First-principles data

pristine Ru(0001), reaction Si(OH)(OtBu)3 → C12H27O4Si* + H* (by O-H scission; Si(OH)(OtBu)3 = tris(tert-butoxy)(hydroxy)silane) at a full inhibitor layer of butanethiol (bound by BuSH → C4H9S* + ½ H2; 5.7 per nm²), at a gas pressure of 10 Pa, in a 1.57 nm² simulation cell by transition-state theory on r2SCAN+rVV10 (remark: not checked against measurements; a surface atom is drawn up, over an unknown barrier; from a constrained structure, not a true saddle; the final products' energy is unknown; with estimated vibrations) → log₁₀ of the net reaction rate per surface site (s⁻¹) at 150 °C, side reactions ignored -81.9, log₁₀ of the net reaction rate per surface site (s⁻¹) at 250 °C, side reactions ignored -66.7, log₁₀ of the net reaction rate per surface site (s⁻¹) at 350 °C, side reactions ignored -56.3